Simulation summary

formula	space group	system	method	remark	result
Ir	Fm-3m	randomly placed W atoms on Ir sites, 2.9 per 100 lattice sites	DFT-PBEsol	-	RMS atomic displacement from lattice sites 0.02 Å; largest eigenvalue of the strain tensor relative to the volume-matched perfect crystal, in any cell, accurate to within 2 points 0.1 %
In-Ga-Zn oxide (amorphous, 2:3:1 metal atomic ratio)	-	O atom (bonded to 1 Ga and 2 Zn; 1.84 Å from the defect) at interstitial H (charge -1; as a hydroxyl; nearest metals Ga at 2.3 Å, In at 2.8 Å, In at 2.8 Å, In at 2.9 Å and Ga at 2.9 Å)	LAK on r²SCAN geometries	such values missed their lab check; a learned potential made the glass; metals trap two of the electrons, and in HSE06 such forms are almost never as stable as charge +1; includes a lasting rearrangement of the glass	¹⁷O QCC (C_Q) 4.64 MHz
CH3OH* dissociation to CH2OH* and H* on Ru(0001) with 1.9 preadsorbed methylcyclopentadienyl groups per nm²	-	in-plane cell area 1.59 nm²	harmonic transition-state theory on RPBE//rev-vdW-DF2	any barrier to entering the layer is left out	log10(reaction probability per collision from the gas) at 300 °C, site blocking by the layer ignored -11.6
SiH2(NEt2)2 adsorbed on hydroxylated β-Ga2O3(010), with 5.8 terminal OH and 5.8 bridging OH per nm²	-	undissociated, 0.49 molecules/nm²	rev-vdW-DF2//r²SCAN+rVV10	not checked against measurements; at best metastable, as a reacted form is lower in r2SCAN+rVV10	E_ads (negative for stable adsorption) -0.88 eV